Simulation summary

Calculations on Hf3Zr3NiSb2 in P-62m with PET-OMat-S (machine-learned potential) yield a lowest zone-center optical phonon frequency (negative if imaginary) of 83.90 1/cm.
Calculations on TiRuFeAl intermetallic in F-43m with PET-OMat-S (machine-learned potential) yield a lowest zone-center optical phonon frequency (negative if imaginary) of 195.8 1/cm.
Calculations on the chromium nickel telluride Cr5NiTe8 in P2/m with PET-OMat-S (machine-learned potential) yield a lowest zone-center optical phonon frequency (negative if imaginary) of 43.71 1/cm.
With MACE-MPA-0 (machine-learned potential), we obtain for InBi intermetallic in P4/nmm ((100)-plane biaxial strain: +3%) a lowest zone-center optical phonon frequency (negative if imaginary) of 31.61 1/cm.
With MACE-MPA-0 (machine-learned potential), we obtain for Ti3Rh6In2Sn intermetallic in Immm a lowest zone-center optical phonon frequency (negative if imaginary) of 70.46 1/cm.
Calculations on Ca2RhO4 in I4/mmm with MACE-MPA-0 (machine-learned potential) yield a lowest zone-center optical phonon frequency (negative if imaginary) of -85.70 1/cm.
With PET-OMat-S (machine-learned potential), we obtain for the manganese titanium aluminum sulfide Mn2Ti3AlS8 in R-3m a lowest zone-center optical phonon frequency (negative if imaginary) of -50.81 1/cm.
With SevenNet-l3i5 (machine-learned potential), we obtain for the indium magnesium titanium chloride InMgTiCl6 in P312 a lowest zone-center optical phonon frequency (negative if imaginary) of 35.89 1/cm.
With DFT (LDA), we obtain for the manganese copper telluride MnCu3Te4 in P-43m a lowest zone-center optical phonon frequency (negative if imaginary) of 58.87 1/cm.
With DFT-PBEsol, we obtain for YPd2Mg3 in P6/mmm a lowest zone-center optical phonon frequency (negative if imaginary) of 57.51 1/cm.
Calculations on the calcium iridium oxide Ca6IrO in P-31m with DFT-HSE06 yield a lowest zone-center optical phonon frequency (negative if imaginary) of 61.57 1/cm.
With MACE-MPA-0 (machine-learned potential), we obtain for the cadmium aluminum selenide Cd3Al2Se6 in R3 a lowest zone-center optical phonon frequency (negative if imaginary) of 39.64 1/cm.
Calculations on MnRhNiAl in Pmmm with DFT-r2SCAN yield a lowest zone-center optical phonon frequency (negative if imaginary) of 147.8 1/cm.
Calculations on the nickel copper antimonide Ni5CuSb2 in R-3m with PET-OMat-S (machine-learned potential) yield a lowest zone-center optical phonon frequency (negative if imaginary) of 57.83 1/cm.
With PET-OMat-S (machine-learned potential), we obtain for Ta5V2 intermetallic in R-3m a lowest zone-center optical phonon frequency (negative if imaginary) of 80.70 1/cm.
Calculations on Co5Pt6 in Immm with EAM (force field) (remark: doubtful: it relaxed to a cell whose proportions differ from the given one's by over 8%) yield a lowest zone-center optical phonon frequency (negative if imaginary) of 44.48 1/cm.
With SevenNet-l3i5 (machine-learned potential), we obtain for the sodium rhodium chloride NaRhCl6 in R-3 a lowest zone-center optical phonon frequency (negative if imaginary) of 43.74 1/cm.
Calculations on the calcium mercury zinc silicide CaHgZnSi2 in I-4m2 with DFT-PBEsol yield a lowest zone-center optical phonon frequency (negative if imaginary) of -51.41 1/cm.
Calculations on TiNbMoCo intermetallic in Imm2 with PET-OMat-S (machine-learned potential) yield a lowest zone-center optical phonon frequency (negative if imaginary) of 133.8 1/cm.
Calculations on Sn3Cd2SeTe4 in R3m with PET-MAD-S 1.6 (machine-learned potential) yield a lowest zone-center optical phonon frequency (negative if imaginary) of 24.68 1/cm.
Calculations on Mg6S5Se in C2/m with DFT-PBEsol yield a lowest zone-center optical phonon frequency (negative if imaginary) of 128.1 1/cm, an average ε∞ of 5.664 and a direction-averaged n(0) of 2.380.
Calculations on body-centered tetragonal NbO2 in I4_1/a with MACE-MPA-0 (machine-learned potential) yield a lowest zone-center optical phonon frequency (negative if imaginary) of 68.05 1/cm.
With rVV10, we obtain for C14H16Ag2N6O8 in P-1 a lowest zone-center optical phonon frequency (negative if imaginary) of -41.72 1/cm.
Calculations on the copper indium telluride CuInTe2 in Pmn2_1 with DFT-PBEsol yield a lowest zone-center optical phonon frequency (negative if imaginary) of 35.44 1/cm.